r2SCAN+rVV10 gives La(CN<sub>2</sub>)Cl (P2<sub>1</sub>/m, #11) a ρ of 4.50 g/cc, a formation energy with respect to competing phases of -65 meV atom⁻¹ and a crystal binding energy relative to isolated atoms of 6.10 eV per atom.

PBEsol+DMFT at 600 K with a fixed double counting, paramagnetic gives V6O11 (P-1) (double counting: fixed, bands: pbesol, kelvin: 600) a DMFT gap in the paramagnetic phase of 0.0 eV, a largest screened local moment along one axis from paramagnetic DMFT of 1.65 μ_B and a largest equal-time local moment ⟨m_z²⟩^(1/2) from dynamical mean-field theory (DMFT) of 2.03 μ_B.

r2SCAN with independent particles and HSE06's gap, at 589 nm predicts that the gallium selenide Ga<sub>2</sub>Se<sub>5</sub> (C2/m, #12) has a birefringence Δn at 589 nm for a photon energy below the direct gap of 1.704 and a refractive index n at 589 nm (below the direct band gap) of 3.89.

r²SCAN predicts that the Ho-Ni-Al compound Ho<sub>11</sub>Ni<sub>4</sub>Al<sub>9</sub> (Cmmm, #65) (remark: 4f moments left out) has a magnetic moment of 0.0 μB/atom.

r²SCAN predicts that the Mn-Fe compound Mn<sub>6</sub>Fe<sub>7</sub> (C2/m, #12) has a maximum local moment m<sub>max</sub> of 3.53 μ_B, a μ<sub>0M</sub> of 1.56 T, an absolute DOS spin polarization at E<sub>F</sub> of 4 % and an energy of the lowest non-ferromagnetic order relative to the ferromagnetic state of -82 meV per magnetic atom.

Meep, on r2SCAN with the gap of HSE06 gives the strontium lutetium iridium oxide Sr<sub>3</sub>LuIrO<sub>6</sub> (R-3c, #167) a wire grid polarizer contrast ratio at 248 nm of 5.9 dB and a pass-axis transmittance of the wire grid at 248 nm of 79 %.

r²SCAN gives HoBiO3 (R3c) a ρ of 8.95 g/cc and a formation energy with respect to competing phases of 60 meV atom⁻¹.

an optimally tuned hybrid (PBE-based, with a spin-orbit correction) gives Na2UO4 (Pbam) a calculated direct–fundamental bandgap difference (optimally tuned hybrid functional) of 0.02 eV.